NEt3 adsorbed on Ru(0001), with a quarter layer of O in hcp hollows (2×2), coverage 0.99 per nm², intact; r²SCAN+rVV10; total Bader charge summed over the adsorbate atoms, net of nuclear charge: 0.23 e; ΔΦ: -1.08 eV